Simulation summary

transition-state theory on r2SCAN+rVV10 run on pristine Cu(111), reaction [C4H11O3Si]* + Ru(tmm)(CO)3 → [C4H11O3Si]Ru(tmm)(CO)2* + CO (Ru(tmm)(CO)3 = tricarbonyl(trimethylenemethane)ruthenium) at a full inhibitor layer of butyltrihydroxysilane (bound by Si(nBu)(OH)3 → SiC4H11O3* + ½ H2; 5.4 per nm²), 1.48 nm² cell, gas at 10 Pa (remark: not checked against measurements; from a constrained structure, not a true saddle; the final products' energy is unknown; the reference layer relaxed to a lower form; with estimated vibrations) finished: log10 of the site-normalised net rate (s⁻¹) at 150 °C, parallel reactions not considered = -72.1, log10 of the site-normalised net rate (s⁻¹) at 250 °C, parallel reactions not considered = -58.5, log10 of the site-normalised net rate (s⁻¹) at 350 °C, parallel reactions not considered = -49.3
transition-state theory on optB88-vdW//r2SCAN+rVV10 run on a-SiO2 with an OH site density of 4.1 sites/nm², reaction O-H* + MoCl5 → O-MoCl4* + HCl at a full inhibitor layer of (dimethylamino)dimethyl(octyl)silane (bound by SiMe2(nOct)(NMe2) + H* → SiC10H23* + C2H7N; 2.8 per nm²), less one molecule per cell,, 1.45 nm² cell, gas at 10 Pa (remark: not checked against measurements; one patch of a glass that a learned potential made; the reference layer relaxed to a lower form; the slab has a lower form; with estimated vibrations) finished: log10 of the site-normalised net rate (s⁻¹) at 250 °C, parallel reactions not considered = -0.7, log10 of the site-normalised net rate (s⁻¹) at 400 °C, parallel reactions not considered = -1.1, log10 of the site-normalised net rate (s⁻¹) at 550 °C, parallel reactions not considered = -1.2
transition-state theory on r2SCAN+rVV10 run on bare (100) face of TiN, reaction Ru(tmm)(CO)3 → Ru(tmm)(CO)2* + CO* (Ru(tmm)(CO)3 = tricarbonyl(trimethylenemethane)ruthenium) at a full inhibitor layer of 1,3-dimethylimidazol-2-ylidene (bound by IMe → C5H7N2* + ½ H2; 3.4 per nm²), less one molecule per cell,, 1.78 nm² cell, gas at 10 Pa (remark: not checked against measurements; a higher saddle may lie on the way; an unconfirmed saddle; its electronic state is in doubt; the product can fall back, so it assumes a further step that takes 1 s; with estimated vibrations) finished: log10 of the site-normalised net rate (s⁻¹) at 150 °C, parallel reactions not considered = -11.6, log10 of the site-normalised net rate (s⁻¹) at 250 °C, parallel reactions not considered = -12.0, log10 of the site-normalised net rate (s⁻¹) at 350 °C, parallel reactions not considered = -12.2
transition-state theory on ωB97M-V//r2SCAN+rVV10 run on a-HfO2 with an OH site density of 6.7 sites/nm², reaction O-[C3H9Si]* + ZnEt2 → O-ZnEt* + [C3H9Si]Et (ZnEt2 = diethylzinc) at a full inhibitor layer of (dimethylamino)trimethylsilane (bound by SiMe3(NMe2) + H* → SiC3H9* + C2H7N; 2.5 per nm²), 1.19 nm² cell, gas at 10 Pa (remark: not checked against measurements; one patch of a glass that a learned potential made; with estimated vibrations) finished: log10 of the site-normalised net rate (s⁻¹) at 150 °C, parallel reactions not considered = -19.6, log10 of the site-normalised net rate (s⁻¹) at 250 °C, parallel reactions not considered = -16.3, log10 of the site-normalised net rate (s⁻¹) at 350 °C, parallel reactions not considered = -13.9
transition-state theory on optB88-vdW//r2SCAN+rVV10 run on pristine W(110), reaction [C4H9S]* + AlMe2(OiPr) → Me* + [C4H9S]AlMe(OiPr) (AlMe2(OiPr) = isopropoxodimethylaluminium) at a full inhibitor layer of butanethiol (bound by BuSH → C4H9S* + ½ H2; 6.1 per nm²), 1.48 nm² cell, gas at 10 Pa (remark: not checked against measurements; an inhibitor lifts off the surface, over an unknown barrier; from a constrained structure, not a true saddle; the final products' energy is unknown; with estimated vibrations) finished: log10 of the site-normalised net rate (s⁻¹) at 150 °C, parallel reactions not considered = -39.3, log10 of the site-normalised net rate (s⁻¹) at 250 °C, parallel reactions not considered = -32.3, log10 of the site-normalised net rate (s⁻¹) at 350 °C, parallel reactions not considered = -27.6
transition-state theory on optB88-vdW//r2SCAN+rVV10 run on pristine Mo(110), reaction [C3H4F3S]* + MoO2Cl2 → Cl* + [C3H4F3S]MoO2Cl* at a full inhibitor layer of CF3C2H4SH (bound by CF3C2H4SH → C3H4SF3* + ½ H2; 5.9 per nm²), less one molecule per cell,, 1.54 nm² cell, gas at 10 Pa (remark: not checked against measurements; from a constrained structure, not a true saddle; the reference layer relaxed to a lower form; the separated products may be too high; the top may be a constrained point on the way into the layer; with estimated vibrations) finished: log10 of the site-normalised net rate (s⁻¹) at 250 °C, parallel reactions not considered = -8.7, log10 of the site-normalised net rate (s⁻¹) at 400 °C, parallel reactions not considered = -6.9, log10 of the site-normalised net rate (s⁻¹) at 550 °C, parallel reactions not considered = -5.7
transition-state theory on optB88-vdW//r2SCAN+rVV10 run on wurtzite CoO(0001) with 5.7 bridging OH per nm² (a model of cobalt's native oxide), reaction O-H* + MoO2Cl2 → O-MoO2Cl* + HCl at a full inhibitor layer of aniline (bound by aniline + OH* → C6H6N* + H2O; 3.6 per nm²), less one molecule per cell,, 1.40 nm² cell, gas at 10 Pa (remark: not checked against measurements; the reference layer relaxed to a lower form; this method nearly closes the oxide's gap; with estimated vibrations) finished: log10 of the site-normalised net rate (s⁻¹) at 250 °C, parallel reactions not considered = 0.9, log10 of the site-normalised net rate (s⁻¹) at 400 °C, parallel reactions not considered = 3.4, log10 of the site-normalised net rate (s⁻¹) at 550 °C, parallel reactions not considered = 3.9
transition-state theory on rev-vdW-DF2//r2SCAN+rVV10 run on pristine Ru(0001), reaction Al(iBu)3 → C12H26Al* + H* (by C-H scission; Al(iBu)3 = triisobutylaluminium) at a full inhibitor layer of butanethiol (bound by BuSH → C4H9S* + ½ H2; 5.7 per nm²), 1.57 nm² cell, gas at 10 Pa (remark: not checked against measurements; from a constrained structure, not a true saddle; the final products' energy is unknown; the inhibitors move aside, over an unknown barrier; with estimated vibrations) finished: log10 of the site-normalised net rate (s⁻¹) at 150 °C, parallel reactions not considered = -39.8, log10 of the site-normalised net rate (s⁻¹) at 250 °C, parallel reactions not considered = -32.7, log10 of the site-normalised net rate (s⁻¹) at 350 °C, parallel reactions not considered = -27.8
transition-state theory on rev-vdW-DF2//r2SCAN+rVV10 run on amorphous Al2O3 with 7.2 OH per nm², reaction [C8H19O3P]* + Mo(CO)6 → [C8H19O3P]Mo(CO)5* + CO at a full inhibitor layer of octylphosphonic acid (bound by OctPO3H2 → OctPO3H2*; 4.5 per nm²), 1.11 nm² cell, gas at 10 Pa (remark: not checked against measurements; from a constrained structure, not a true saddle; one patch of a glass that a learned potential made; the final products' energy is unknown; the reference layer relaxed to a lower form; the slab has a lower form; with estimated vibrations) finished: log10 of the site-normalised net rate (s⁻¹) at 150 °C, parallel reactions not considered = -60.9, log10 of the site-normalised net rate (s⁻¹) at 250 °C, parallel reactions not considered = -49.4, log10 of the site-normalised net rate (s⁻¹) at 350 °C, parallel reactions not considered = -41.5
transition-state theory on rev-vdW-DF2//r2SCAN+rVV10 run on pristine Co(0001), reaction [C4H7O]* + Ru(tmm)(CO)3 → [C4H7O]Ru(tmm)(CO)2* + CO (Ru(tmm)(CO)3 = tricarbonyl(trimethylenemethane)ruthenium) at a full inhibitor layer of butanal (bound by butanal → C4H7O* + ½ H2; 6.1 per nm²), less one molecule per cell,, 1.47 nm² cell, gas at 10 Pa (remark: not checked against measurements; a structure isn't fully relaxed; from a constrained structure, not a true saddle; the final products' energy is unknown; the reference layer relaxed to a lower form; with estimated vibrations) finished: log10 of the site-normalised net rate (s⁻¹) at 150 °C, parallel reactions not considered = -47.1, log10 of the site-normalised net rate (s⁻¹) at 250 °C, parallel reactions not considered = -38.4, log10 of the site-normalised net rate (s⁻¹) at 350 °C, parallel reactions not considered = -32.4
transition-state theory on optB88-vdW//r2SCAN+rVV10 run on bare NiSi(010) surface, indexed in Pnma with b as the shortest axis, reaction MoO2Cl2 → MoOCl2* + O*, 1.13 nm² cell, gas at 10 Pa (remark: r2SCAN+rVV10 missed its lab check on sticking probabilities; a structure isn't fully relaxed; includes a rearrangement of the surface; other bonds change too; the adsorbed molecule has a nearly broken bond; the product can fall back, so it assumes a further step that takes 1 s; the slab has a lower form) finished: log10 of the site-normalised net rate (s⁻¹) at 150 °C, parallel reactions not considered = -12.9, log10 of the site-normalised net rate (s⁻¹) at 250 °C, parallel reactions not considered = -10.6, log10 of the site-normalised net rate (s⁻¹) at 350 °C, parallel reactions not considered = -9.0, log10 of the site-normalised net rate (s⁻¹) at 450 °C, parallel reactions not considered = -7.9